Calculated properties

Task: estimate the DFT-r2SCAN result for the SnS-type SnSe monolayer (in a form with the cell's two metals shifted opposite ways, on the polar form's lattice) (remark: not checked against measurements).
Answer: ΔE vs. the polar structure 87.20 meV per 4-atom cell

Task: estimate the r2SCAN+rVV10 result for the SnS-type GeS monolayer (at +2% strain along the armchair axis with the other axis held, in a form with the polar displacement turned along the zigzag axis, on the polar form's lattice) (remark: not checked against measurements).
Answer: ΔE vs. the polar structure 955.44 meV per 4-atom cell

Task: estimate the r2SCAN+rVV10 result for an SnS-type monolayer of SnTe (at +2% strain along the armchair axis with the other axis held, in a form with the polar displacement turned along the zigzag axis, on the polar form's lattice) (remark: not checked against measurements).
Answer: ΔE vs. the polar structure 31.15 meV per 4-atom cell

Q: What does r2SCAN+rVV10 give for an SnS-type monolayer of GeSe (at +4% strain along the armchair axis with the other axis held, in a form with the polar displacement turned along the zigzag axis, on the polar form's lattice) (remark: not checked against measurements)?
A: The ΔE vs. the polar structure is 743.50 meV per 4-atom cell.

Q: What does r2SCAN+rVV10 give for single-layer SnS with the SnS structure (at +2% strain along the zigzag axis with the other axis held, in a form with no polar shift, on the polar form's lattice) (remark: not checked against measurements)?
A: The ΔE vs. the polar structure is 127.96 meV per 4-atom cell.